{"compound": "Ag2Cu9Y", "space_group": "R-3m, no. 166", "method": "r2SCAN", "bare plasma frequency ω_pl [eV]": 4.77, "Fermi velocity v_F (rms) [×10⁵ m/s]": 5.44, "electrical resistivity times electron MFP [×10⁻¹⁶ Ω m²]": 13.3, "minimum plasma energy ħω_p [eV]": 4.22, "maximum plasma frequency [eV]": 5.71, "resistivity × MFP along the best axis [×10⁻¹⁶ Ω m²]": 9.95}
{"compound": "AlV4C2P", "space_group": "P-6m2, no. 187", "method": "r2SCAN", "bare plasma frequency ω_pl [eV]": 3.04, "Fermi velocity v_F (rms) [×10⁵ m/s]": 3.24, "electrical resistivity times electron MFP [×10⁻¹⁶ Ω m²]": 18.9, "minimum plasma energy ħω_p [eV]": 1.68, "maximum plasma frequency [eV]": 3.54, "resistivity × MFP along the best axis [×10⁻¹⁶ Ω m²]": 14.2}
{"compound": "TaMnAgS4", "space_group": "Imma, no. 74", "method": "r2SCAN", "bare plasma frequency ω_pl [eV]": 1.87, "Fermi velocity v_F (rms) [×10⁵ m/s]": 3.45, "electrical resistivity times electron MFP [×10⁻¹⁶ Ω m²]": 52.5, "minimum plasma energy ħω_p [eV]": 1.58, "maximum plasma frequency [eV]": 2.31, "resistivity × MFP along the best axis [×10⁻¹⁶ Ω m²]": 36.9}
{"compound": "Mn2LaC2", "space_group": "I4/mmm, no. 139", "method": "r2SCAN", "bare plasma frequency ω_pl [eV]": 3.71, "Fermi velocity v_F (rms) [×10⁵ m/s]": 3.81, "electrical resistivity times electron MFP [×10⁻¹⁶ Ω m²]": 14.8, "minimum plasma energy ħω_p [eV]": 3.11, "maximum plasma frequency [eV]": 3.98, "resistivity × MFP along the best axis [×10⁻¹⁶ Ω m²]": 13.3}
{"compound": "GaCu6O8", "space_group": "Fm-3m, no. 225", "method": "r2SCAN", "bare plasma frequency ω_pl [eV]": 0.59, "Fermi velocity v_F (rms) [×10⁵ m/s]": 1.98, "electrical resistivity times electron MFP [×10⁻¹⁶ Ω m²]": 311, "transport spin polarisation [%]": -99}
{"compound": "L10 PdAu", "space_group": "P4/mmm", "method": "r2SCAN", "bare plasma frequency ω_pl [eV]": 6.59, "Fermi velocity v_F (rms) [×10⁵ m/s]": 7.61, "electrical resistivity times electron MFP [×10⁻¹⁶ Ω m²]": 9.62, "minimum plasma energy ħω_p [eV]": 6.16, "maximum plasma frequency [eV]": 6.80, "resistivity × MFP along the best axis [×10⁻¹⁶ Ω m²]": 8.57}
{"compound": "Na3NpTi2S6", "space_group": "C2/m", "method": "r2SCAN", "bare plasma frequency ω_pl [eV]": 1.43, "Fermi velocity v_F (rms) [×10⁵ m/s]": 1.91, "electrical resistivity times electron MFP [×10⁻¹⁶ Ω m²]": 51.2, "minimum plasma energy ħω_p [eV]": 0.36, "maximum plasma frequency [eV]": 1.93, "resistivity × MFP along the best axis [×10⁻¹⁶ Ω m²]": 27.2}
{"compound": "BiP2O7", "space_group": "P21", "method": "r2SCAN", "bare plasma frequency ω_pl [eV]": 1.48, "Fermi velocity v_F (rms) [×10⁵ m/s]": 2.12, "electrical resistivity times electron MFP [×10⁻¹⁶ Ω m²]": 51.9, "minimum plasma energy ħω_p [eV]": 0.41, "maximum plasma frequency [eV]": 2.11, "resistivity × MFP along the best axis [×10⁻¹⁶ Ω m²]": 26.8}
{"compound": "InTiS2", "space_group": "R-3m", "method": "r2SCAN", "bare plasma frequency ω_pl [eV]": 4.43, "Fermi velocity v_F (rms) [×10⁵ m/s]": 5.44, "electrical resistivity times electron MFP [×10⁻¹⁶ Ω m²]": 15.6, "minimum plasma energy ħω_p [eV]": 2.24, "maximum plasma frequency [eV]": 5.19, "resistivity × MFP along the best axis [×10⁻¹⁶ Ω m²]": 11.8}
{"compound": "Sr9Sb3N2", "space_group": "P-3m1, no. 164", "method": "r2SCAN+rVV10", "bare plasma frequency ω_pl [eV]": 2.11, "Fermi velocity v_F (rms) [×10⁵ m/s]": 5.19, "electrical resistivity times electron MFP [×10⁻¹⁶ Ω m²]": 59.0, "minimum plasma energy ħω_p [eV]": 1.97, "maximum plasma frequency [eV]": 2.17, "resistivity × MFP along the best axis [×10⁻¹⁶ Ω m²]": 55.6}
{"compound": "Al4RuSc2Ge2", "space_group": "I4/mmm, no. 139", "method": "r2SCAN", "bare plasma frequency ω_pl [eV]": 3.56, "Fermi velocity v_F (rms) [×10⁵ m/s]": 4.60, "electrical resistivity times electron MFP [×10⁻¹⁶ Ω m²]": 18.6, "minimum plasma energy ħω_p [eV]": 3.17, "maximum plasma frequency [eV]": 3.74, "resistivity × MFP along the best axis [×10⁻¹⁶ Ω m²]": 17.0}
{"compound": "InNi6Nb", "space_group": "P4/mmm, no. 123", "method": "r2SCAN", "bare plasma frequency ω_pl [eV]": 2.31, "Fermi velocity v_F (rms) [×10⁵ m/s]": 4.24, "electrical resistivity times electron MFP [×10⁻¹⁶ Ω m²]": 43.0, "minimum plasma energy ħω_p [eV]": 2.18, "maximum plasma frequency [eV]": 2.37, "resistivity × MFP along the best axis [×10⁻¹⁶ Ω m²]": 40.6}
{"compound": "CaPtAuSb2", "space_group": "P21/m", "method": "r2SCAN", "bare plasma frequency ω_pl [eV]": 3.46, "Fermi velocity v_F (rms) [×10⁵ m/s]": 6.58, "electrical resistivity times electron MFP [×10⁻¹⁶ Ω m²]": 28.8, "minimum plasma energy ħω_p [eV]": 2.50, "maximum plasma frequency [eV]": 4.46, "resistivity × MFP along the best axis [×10⁻¹⁶ Ω m²]": 18.4}
{"compound": "Co2LaB2", "space_group": "I4/mmm, no. 139", "method": "r2SCAN", "bare plasma frequency ω_pl [eV]": 3.78, "Fermi velocity v_F (rms) [×10⁵ m/s]": 4.26, "electrical resistivity times electron MFP [×10⁻¹⁶ Ω m²]": 15.0, "minimum plasma energy ħω_p [eV]": 3.60, "maximum plasma frequency [eV]": 4.11, "resistivity × MFP along the best axis [×10⁻¹⁶ Ω m²]": 12.7}
{"compound": "TaPd5As", "space_group": "P4/mmm", "method": "r2SCAN", "bare plasma frequency ω_pl [eV]": 2.71, "Fermi velocity v_F (rms) [×10⁵ m/s]": 2.87, "electrical resistivity times electron MFP [×10⁻¹⁶ Ω m²]": 21.0, "minimum plasma energy ħω_p [eV]": 2.65, "maximum plasma frequency [eV]": 2.83, "resistivity × MFP along the best axis [×10⁻¹⁶ Ω m²]": 20.8}
{"compound": "Ag14GaSn", "space_group": "Amm2", "method": "r2SCAN", "bare plasma frequency ω_pl [eV]": 6.58, "Fermi velocity v_F (rms) [×10⁵ m/s]": 10.0, "electrical resistivity times electron MFP [×10⁻¹⁶ Ω m²]": 12.3, "minimum plasma energy ħω_p [eV]": 6.05, "maximum plasma frequency [eV]": 6.88, "resistivity × MFP along the best axis [×10⁻¹⁶ Ω m²]": 10.8}
{"compound": "IrNi2S4", "space_group": "Imma, no. 74", "method": "r2SCAN", "bare plasma frequency ω_pl [eV]": 2.30, "Fermi velocity v_F (rms) [×10⁵ m/s]": 2.23, "electrical resistivity times electron MFP [×10⁻¹⁶ Ω m²]": 24.7, "minimum plasma energy ħω_p [eV]": 2.00, "maximum plasma frequency [eV]": 2.73, "resistivity × MFP along the best axis [×10⁻¹⁶ Ω m²]": 17.8}
{"compound": "PuNp6N12", "space_group": "R-3, no. 148", "method": "r2SCAN", "bare plasma frequency ω_pl [eV]": 0.78, "Fermi velocity v_F (rms) [×10⁵ m/s]": 1.22, "electrical resistivity times electron MFP [×10⁻¹⁶ Ω m²]": 106, "minimum plasma energy ħω_p [eV]": 0.73, "maximum plasma frequency [eV]": 0.87, "resistivity × MFP along the best axis [×10⁻¹⁶ Ω m²]": 93.7}
{"compound": "In2YF4", "space_group": "I4/mmm, no. 139", "method": "r2SCAN", "bare plasma frequency ω_pl [eV]": 4.67, "Fermi velocity v_F (rms) [×10⁵ m/s]": 13.6, "electrical resistivity times electron MFP [×10⁻¹⁶ Ω m²]": 31.5, "minimum plasma energy ħω_p [eV]": 0.05, "maximum plasma frequency [eV]": 5.72, "resistivity × MFP along the best axis [×10⁻¹⁶ Ω m²]": 21.0}
{"compound": "Sc6GeAs3S2", "space_group": "C2/m, no. 12", "method": "r2SCAN", "bare plasma frequency ω_pl [eV]": 3.30, "Fermi velocity v_F (rms) [×10⁵ m/s]": 6.32, "electrical resistivity times electron MFP [×10⁻¹⁶ Ω m²]": 30.4, "minimum plasma energy ħω_p [eV]": 2.90, "maximum plasma frequency [eV]": 3.57, "resistivity × MFP along the best axis [×10⁻¹⁶ Ω m²]": 26.5}
{"compound": "Er3Ni19B10", "space_group": "C2/m", "method": "r2SCAN", "bare plasma frequency ω_pl [eV]": 2.06, "Fermi velocity v_F (rms) [×10⁵ m/s]": 1.79, "electrical resistivity times electron MFP [×10⁻¹⁶ Ω m²]": 22.4, "minimum plasma energy ħω_p [eV]": 1.90, "maximum plasma frequency [eV]": 2.17, "resistivity × MFP along the best axis [×10⁻¹⁶ Ω m²]": 20.4}
{"compound": "In3Ca4", "space_group": "R-3m, no. 166", "method": "r2SCAN", "bare plasma frequency ω_pl [eV]": 2.71, "Fermi velocity v_F (rms) [×10⁵ m/s]": 4.91, "electrical resistivity times electron MFP [×10⁻¹⁶ Ω m²]": 33.7, "minimum plasma energy ħω_p [eV]": 2.35, "maximum plasma frequency [eV]": 2.88, "resistivity × MFP along the best axis [×10⁻¹⁶ Ω m²]": 29.9}
{"compound": "PdCeGeH", "space_group": "P4/nmm, no. 129", "method": "r2SCAN", "bare plasma frequency ω_pl [eV]": 3.32, "Fermi velocity v_F (rms) [×10⁵ m/s]": 3.53, "electrical resistivity times electron MFP [×10⁻¹⁶ Ω m²]": 17.0, "minimum plasma energy ħω_p [eV]": 2.54, "maximum plasma frequency [eV]": 3.66, "resistivity × MFP along the best axis [×10⁻¹⁶ Ω m²]": 14.0}
{"compound": "Be8Os3Ta", "space_group": "P3m1, no. 156", "method": "r2SCAN", "bare plasma frequency ω_pl [eV]": 3.50, "Fermi velocity v_F (rms) [×10⁵ m/s]": 4.68, "electrical resistivity times electron MFP [×10⁻¹⁶ Ω m²]": 20.0, "minimum plasma energy ħω_p [eV]": 2.53, "maximum plasma frequency [eV]": 3.89, "resistivity × MFP along the best axis [×10⁻¹⁶ Ω m²]": 16.3}
{"compound": "Mn2AsTe2", "space_group": "R-3m, no. 166", "method": "r2SCAN+rVV10", "bare plasma frequency ω_pl [eV]": 4.11, "Fermi velocity v_F (rms) [×10⁵ m/s]": 6.19, "electrical resistivity times electron MFP [×10⁻¹⁶ Ω m²]": 19.2, "minimum plasma energy ħω_p [eV]": 3.26, "maximum plasma frequency [eV]": 4.47, "resistivity × MFP along the best axis [×10⁻¹⁶ Ω m²]": 16.8}
{"compound": "Sn2Ta5Si", "space_group": "I4/mcm, no. 140", "method": "r2SCAN", "bare plasma frequency ω_pl [eV]": 3.15, "Fermi velocity v_F (rms) [×10⁵ m/s]": 4.08, "electrical resistivity times electron MFP [×10⁻¹⁶ Ω m²]": 21.7, "minimum plasma energy ħω_p [eV]": 2.75, "maximum plasma frequency [eV]": 3.83, "resistivity × MFP along the best axis [×10⁻¹⁶ Ω m²]": 16.1}
{"compound": "InCu3Ca2", "space_group": "Fmmm, no. 69", "method": "r2SCAN", "bare plasma frequency ω_pl [eV]": 5.29, "Fermi velocity v_F (rms) [×10⁵ m/s]": 6.36, "electrical resistivity times electron MFP [×10⁻¹⁶ Ω m²]": 12.1, "minimum plasma energy ħω_p [eV]": 4.51, "maximum plasma frequency [eV]": 5.69, "resistivity × MFP along the best axis [×10⁻¹⁶ Ω m²]": 10.7}
{"compound": "RhMnP", "space_group": "Pnma, no. 62", "method": "r2SCAN", "bare plasma frequency ω_pl [eV]": 2.92, "Fermi velocity v_F (rms) [×10⁵ m/s]": 3.49, "electrical resistivity times electron MFP [×10⁻¹⁶ Ω m²]": 23.2, "minimum plasma energy ħω_p [eV]": 2.67, "maximum plasma frequency [eV]": 3.29, "resistivity × MFP along the best axis [×10⁻¹⁶ Ω m²]": 17.8}
{"compound": "Y4RhZn2Al", "space_group": "R-3m", "method": "r2SCAN", "bare plasma frequency ω_pl [eV]": 3.50, "Fermi velocity v_F (rms) [×10⁵ m/s]": 4.28, "electrical resistivity times electron MFP [×10⁻¹⁶ Ω m²]": 19.2, "minimum plasma energy ħω_p [eV]": 3.13, "maximum plasma frequency [eV]": 3.67, "resistivity × MFP along the best axis [×10⁻¹⁶ Ω m²]": 17.5}
{"compound": "Zr3HfN", "space_group": "Pm-3m, no. 221", "method": "r2SCAN", "bare plasma frequency ω_pl [eV]": 4.36, "Fermi velocity v_F (rms) [×10⁵ m/s]": 3.96, "electrical resistivity times electron MFP [×10⁻¹⁶ Ω m²]": 10.7}
{"compound": "Rh7Ti4Ge6", "space_group": "Im-3m, no. 229", "method": "r2SCAN", "bare plasma frequency ω_pl [eV]": 1.92, "Fermi velocity v_F (rms) [×10⁵ m/s]": 2.55, "electrical resistivity times electron MFP [×10⁻¹⁶ Ω m²]": 35.6}
{"compound": "GaZn2Au8", "space_group": "C2/m, no. 12", "method": "r2SCAN", "bare plasma frequency ω_pl [eV]": 6.63, "Fermi velocity v_F (rms) [×10⁵ m/s]": 10.4, "electrical resistivity times electron MFP [×10⁻¹⁶ Ω m²]": 12.3, "minimum plasma energy ħω_p [eV]": 6.10, "maximum plasma frequency [eV]": 6.96, "resistivity × MFP along the best axis [×10⁻¹⁶ Ω m²]": 11.1}